Computed values

DFT (PBE) predicts that the (11-20) surface of In2Bi (P63/mmc) (8.3 Å film) has a work function of 3.72 eV.